- Ca$_2$WO$_5$ (space group P2$_1$/c): HSE06 hybrid DFT cell volume per atom 12.9 A^3/atom
- Li5V4B10F2 (space group R-3m): r2SCAN meta-GGA cell volume per atom 9.3 A^3/atom
- GdAg$_7$ZnSn$_3$Te$_4$Se$_8$ (space group P1): r2SCAN+rVV10 cell volume per atom 28.0 A^3/atom
- Nd$_2$Ni$_{12}$P$_7$ (space group P-6): r2SCAN meta-GGA cell volume per atom 12.6 A^3/atom